First-principles data

formula & symmetry & theory & G-modulus [GPa] & E-modulus [GPa] \\
\hline
HgBeF₄ & Ama2 & r²SCAN & 22 & 58 \\